r2SCAN gives ErMnGe in Pnma a main component V_zz of the EFG tensor at Mn of 1.85 ×10²¹ V/m², a (V_xx − V_yy)/V_zz at the Mn site of 0.48, an unsigned quadrupole coupling constant (QCC) of Mn of 14.7 MHz, a highest Mn NQR frequency of 4.24 MHz, a main component V_zz of the EFG tensor at Ge of 4.87 ×10²¹ V/m² and a (V_xx − V_yy)/V_zz at the Ge site of 0.27.
r2SCAN gives Y2CuGeBi in P63/mmc (remark: metallic, and in good metals electrons carry most of the heat) a B/G of 1.63, a longitudinal sound velocity v_L of 4.41 km s⁻¹, a transverse elastic wave velocity v_t of 2.56 km s⁻¹, a Debye-averaged speed of sound of 2.84 km s⁻¹, a θ_Debye of 294 K and a minimum lattice contribution to the thermal conductivity of 0.64 W m⁻¹ K⁻¹.
r2SCAN gives PdPt15Cu4 in P4/mmm an unscreened Drude ħω_p of 5.30 eV, a lowest principal unscreened plasma frequency of 4.84 eV, a −Re(ε)/Im(ε) at a wavelength of 633 nm of 0.92, a solar energy absorption of an opaque layer of 22 %, a daylight transmittance of a 10 nm film of 19 % and a width of the hyperbolic frequency range of 0.00 eV.
r2SCAN gives RhAsP in P21/c a ⟨V_Bader⟩(Rh) of 15.4 Å³, a ⟨V_Bader⟩(As) of 17.0 Å³ and a ⟨V_Bader⟩(P) of 16.3 Å³.
r²SCAN+U gives Ni2Fe3Sb(PO4)6 in R3 an E_form of -2.12 eV atom⁻¹.
r²SCAN+rVV10 predicts that Gd2C2BrCl in Cm has a largest on-site spin moment (sphere-integrated) of 6.90 Bohr magnetons.
r2SCAN predicts that HfNbMo4 in Cmmm has an atomic volume of 16.8 Å³/atom.
r2SCAN predicts that Zr3Au2Zn in P4/mmm has a number of electrons in occupied 4d states per Zr atom of 3.2, a mean energy of the filled zirconium 4d states measured from the Fermi level of -2.13 eV, a number of electrons in occupied 5d states per Au atom of 9.5, a mean energy of the filled gold 5d states measured from the Fermi level of -5.27 eV, a number of electrons in occupied 3d states per Zn atom of 9.9 and a mean energy of the filled zinc 3d states measured from the Fermi level of -7.43 eV.
r2SCAN predicts that TiZnAl2 in P4/mmm has a D(E_F) of 0.30 per eV per atom.
r2SCAN gives Mg4Rh2GaSi in P-6m2 a ⟨V_Bader⟩(Mg) of 6.7 Å³, a ⟨V_Bader⟩(Rh) of 34.4 Å³, a ⟨V_Bader⟩(Ga) of 20.0 Å³ and a ⟨V_Bader⟩(Si) of 21.6 Å³.
r2SCAN predicts that Sc2MnAuC in P4/mmm has a G-modulus of 79.9 GPa, a Young's modulus E of 197 GPa, a Poisson's coefficient ν of 0.23, a D_calc of 7.35 g/cm³, a bulk modulus under hydrostatic loading of 122 GPa and an A^U of 0.20.
r²SCAN+rVV10 predicts that NbF4 in I4/mmm has a second-order elastic constant C11 of 328 GPa, a second-order elastic constant C12 of 10.0 GPa, a second-order elastic constant C13 of 4.3 GPa, a second-order elastic constant C33 of 44.7 GPa, a second-order elastic constant C44 of 20.1 GPa and a second-order elastic constant C66 of 10.8 GPa.
r2SCAN predicts that NbVSb4 in Cm has a number of electrons in occupied 4d states per Nb atom of 4.5, a mean energy of the filled niobium 4d states measured from the Fermi level of -2.27 eV, a number of electrons in occupied 3d states per V atom of 4.0, a mean energy of the filled vanadium 3d states measured from the Fermi level of -1.54 eV, a number of electrons in occupied 5s states per Sb atom of 1.6 and a mean energy of the filled antimony 5s states measured from the Fermi level of -9.49 eV.
r²SCAN + spin-orbit coupling gives FeGeSe in P21/c a r2SCAN gap with SOC of 0.51 eV.
r²SCAN+rVV10 predicts that SbAs in R-3m has an E_form of 0.00 eV atom⁻¹.
r2SCAN predicts that Ca2CoRh2Ir2B4 in Fmmm has a Ca 3d PDOS at E_F (states/eV/Ca atom) of 0.15, a Co 3d PDOS at E_F (states/eV/Co atom) of 0.76, a Rh 4d PDOS at E_F (states/eV/Rh atom) of 0.28, an Ir 5d PDOS at E_F (states/eV/Ir atom) of 0.50 and a B 2p PDOS at E_F (states/eV/B atom) of 0.35.